First-principles data

near-interface trivalent germanium (two Ge back bonds, one O back bond), HfO₂ on Ge(001), 0.4 Å into the Ge from interface 2, the lower (001) face of Ge against HfO2, total charge 0, reaction: Ge-H → bare Ge + H in a nearby bond
functional: HSE06
remark: one path at one site in one model; more than one step, with one saddle converged; not checked against measurements
forward barrier height: 1.62 eV
energy of the transition state relative to the final state: 0.41 eV

near-interface trivalent silicon (two Si back bonds, one O back bond), HfO₂ on Si(001), 0.6 Å into the Si from interface 2, the lower (001) face of Si against HfO2, total charge 0, reaction: among the atoms of Si• + HF, a step that breaks Hf-F and O-Hf and forms Si-F
functional: HISS
remark: one path at one site in one model; a more direct path may be much lower; the reactants have a lower arrangement; not checked against measurements
forward barrier height: 0.55 eV

near-interfacial V_O in an amorphous Hf₀.₅Zr₀.₅O₂/SiO₂ bilayer, both layers amorphous, 1.9 Å into the amorphous SiO2 from interface 1, total charge 0, reaction: Si-Si + H2 → Si-H + H-Si
functional: r2SCAN
remark: one path at one site in one model; may include a change elsewhere in the stack; not checked against measurements
forward barrier height: 2.69 eV
energy of the transition state relative to the final state: 2.08 eV
energy of reaction (final minus initial state): 0.61 eV

normal Ga-O bond in the near-interface region of HfO₂ on GaN(0001), 0.0 Å into the GaN from interface 1, the Ga face, (0001), of GaN against HfO2, total charge 0, reaction: among the atoms of Ga-O + H2, a step that breaks O-Hf, O-Hf, Hf-O, Hf-O, Hf-H, Hf-O, O-Hf and H-H and forms O-H, O-Hf, Hf-O, O-Hf, Hf-O, Hf-O, Hf-H and Hf-O
functional: r2SCAN
remark: one path at one site in one model; a more direct path may be much lower; may include a change elsewhere in the stack; the top is that of the reactants' approach, before the bond breaks; not checked against measurements
forward barrier height: 0.07 eV
energy of the transition state relative to the final state: 0.17 eV

near-interface N dangling bond back-bonded to three Ga atoms in Al₂SiO₅/GaN(0001), 1.0 Å into the GaN from interface 2, the N face, (000-1), of GaN against Al2SiO5, total charge 0, reaction: N-H → bare N + H on a nearby anion
functional: r2SCAN
remark: one path at one site in one model; not checked against measurements
forward barrier height: 1.87 eV

ordinary Si-Si bond close to the interface of SiO₂ with Si₀.₅Ge₀.₅(001) coherently strained to Si, 1.6 Å into the Si0.5Ge0.5 from interface 1, total charge 0, reaction: Si-Si + NH3 → Si-NH2 + H-Si
functional: r2SCAN+rVV10
remark: one path at one site in one model; an end point may not be fully relaxed; the start differs between HSE06 and r2SCAN; not checked against measurements
forward barrier height: 2.41 eV
energy of reaction (final minus initial state): 0.71 eV

dangling bond of Si3≡C• type near the SiO₂ interface with both polar faces of 4H-SiC (model 3), 0.7 Å into the 4H-SiC from interface 2, the C face, (000-1), of 4H-SiC against SiO2, total charge +1, reaction: C-H → bare C + H in a nearby bond
functional: HISS
remark: one path at one site in one model; the bonds that change differ from those named; the same calculation in HSE06 missed its lab check
forward barrier height: 3.12 eV

O dangling bond (one Al back-bond) near the a-Al₂O₃/1L-WSe₂ interface, 1.1 Å into the amorphous Al2O3 from interface 2, total charge 0, reaction: O-H + H′2 → O-H′ + HH′
functional: r2SCAN+rVV10
remark: one path at one site in one model; not checked against measurements
forward barrier height: 1.89 eV
energy of the transition state relative to the final state: 1.89 eV
energy of reaction (final minus initial state): 0.00 eV

Ga dangling bond back-bonded to three N atoms near the interface of SiO₂ on the polar faces of GaN, 0.7 Å into the GaN from interface 1, the Ga face, (0001), of GaN against SiO2, total charge 0, reaction: Ga• + HCl → Ga-Cl + H
functional: r2SCAN+rVV10
remark: one path at one site in one model; the released atom ends up bonded, not free; an end point may not be fully relaxed; more than one step, with one saddle converged; the path dips below its start; not checked against measurements
forward barrier height: 0.77 eV

•N≡Ga2Al center near the Si₃N₄ interface with polar Al₀.₂₅Ga₀.₇₅N surfaces, 0.9 Å into the Al0.25Ga0.75N from interface 2, the N face, (000-1), of Al0.25Ga0.75N against Si3N4, total charge 0, reaction: N-H + H′2 → N-H′ + HH′
functional: r2SCAN+rVV10
remark: one path at one site in one model; not checked against measurements
forward barrier height: 2.09 eV
energy of the transition state relative to the final state: 2.09 eV
energy of reaction (final minus initial state): 0.00 eV

normal Si–N bond close to the interface of nitrided SiO₂ on Si(001), 0.0 Å into the amorphous SiO2 from interface 2, total charge 0, reaction: Si-N + H2 → Si-H + H-N
functional: HSE06
remark: one path at one site in one model; not checked against measurements
forward barrier height: 1.67 eV
energy of the transition state relative to the final state: 1.22 eV
energy of reaction (final minus initial state): 0.45 eV

SiO₂/Ge(001) interface with a nearby oxygen vacancy, 0.5 Å into the amorphous SiO2 from interface 1, total charge 0, reaction: Si-Ge + H2 → Si-H + H-Ge
functional: r2SCAN+rVV10
remark: one path at one site in one model; an end point may not be fully relaxed; may include a change elsewhere in the stack; more than one step, with one saddle converged; the path dips below its start; the reactants have a lower arrangement; not checked against measurements
forward barrier height: 0.95 eV

Si₂Ge-back-bonded Ge dangling bond near the interface of SiO₂ with strain-free Si₀.₂₅Ge₀.₇₅(001), 0.9 Å into the Si0.25Ge0.75 from interface 1, total charge 0, reaction: Ge-H → H in one of that atom's back bonds
functional: HISS
remark: one path at one site in one model; the same calculation in HSE06 missed its lab check
forward barrier height: 1.80 eV

unbroken Al-O bond near the interface between amorphous Al₂O₃ and SnO(001), 0.4 Å into the amorphous Al2O3 from interface 1, total charge 0, reaction: Al-O + HF → Al-F + H-O
functional: HISS
remark: one path at one site in one model; the bonds that change differ from those named; an end point may not be fully relaxed; may include a change elsewhere in the stack; more than one step, with one saddle converged; the path dips below its start; HSE06 and r2SCAN have different tops; not checked against measurements
forward barrier height: 0.14 eV

Si₄O₅N₂/Si(001) interface with a nearby oxygen vacancy, 0.3 Å into the amorphous Si4O5N2 from interface 1, total charge 0, reaction: Si-Si + H2S → Si-SH + H-Si
functional: r2SCAN
remark: one path at one site in one model; not checked against measurements
forward barrier height: 2.17 eV
energy of the transition state relative to the final state: 2.22 eV
energy of reaction (final minus initial state): -0.05 eV

near-interface trivalent silicon (two Si back bonds, one O back bond), HfSiO₄ on Si(001), 0.7 Å into the Si from interface 1, the upper (001) face of Si against HfSiO4, total charge 0, reaction: Si-H → H in one of that atom's back bonds
functional: RPBE
remark: one path at one site in one model; the same calculation in HSE06 missed its lab check
forward barrier height: 1.85 eV

N vacancy near the pseudomorphic Al₀.₂₅Ga₀.₇₅N/GaN(0001) interface, 6.0 Å into the Al0.25Ga0.75N from interface 1, the Ga face, (0001), of GaN against Al0.25Ga0.75N, total charge +2, reaction: H in the N vacancy → the vacancy + H on a nearby anion
functional: HISS
remark: one path at one site in one model; not checked against measurements
forward barrier height: 2.52 eV
energy of the transition state relative to the final state: 0.98 eV
energy of reaction (final minus initial state): 1.54 eV

O-vacancy defect near the interface between Al₂O₃ and Al₀.₂₅Ga₀.₇₅N(0001), 2.9 Å into the amorphous Al2O3 from interface 2, the N face, (000-1), of Al0.25Ga0.75N against Al2O3, total charge +1, reaction: H in the O vacancy → the vacancy + H on a nearby anion
functional: HSE06
remark: one path at one site in one model; not checked against measurements
forward barrier height: 2.34 eV
energy of the transition state relative to the final state: 0.50 eV
energy of reaction (final minus initial state): 1.84 eV

SiO₂ on pseudomorphic Si₀.₇₅Ge₀.₂₅(110) with the in-plane lattice constant of Si, Si dangling bond (backed by three Si, a centre of the Pb family) near the interface, 0.9 Å into the Si0.75Ge0.25 from interface 1, total charge 0, reaction: Si-H → bare Si + H in a nearby bond
functional: HSE06
remark: one path at one site in one model; this method missed its lab check
forward barrier height: 2.67 eV
energy of the transition state relative to the final state: 0.82 eV
energy of reaction (final minus initial state): 1.85 eV

a regular Hf-O bond near the interface of orthorhombic HfO2(100) on amorphous SiO2, 0.6 Å into the orthorhombic HfO2 from interface 1, total charge 0, reaction: Hf-O + H2O → Hf-OH + H-O
functional: HISS
remark: one path at one site in one model; a route with other bond changes is lower; not checked against measurements
forward barrier height: 0.95 eV
energy of the transition state relative to the final state: 0.89 eV